Simulation summary

[r2SCAN shifted to the HSE06 gap] Ca1 F9 Rb3 Zn2 (P-3m1): long-wavelength refractive index = 1.48, ε∞ = 2.20, real part of the complex refractive index at 589 nm = 1.49, birefringence in the long-wavelength limit = 0.000, Δn at 589 nm = 0.000, Abbe number Vd = 100
[r2SCAN meta-GGA] F6 Fr2 La1 (P-62m): Js = 0.063 T, spin polarization at EF = -100 %
[r2SCAN+rVV10] Cu2HgGeTe3S (Cm): barycentre of the filled part of the S 3p band referenced to the Fermi energy = -4.33 eV
[r2SCAN meta-GGA] B14 Rh20 Y7 (Fmmm): mean Bader charge on yttrium atoms = 1.75 e, mean Bader charge on rhodium atoms = -0.54 e, mean Bader charge on boron atoms = -0.11 e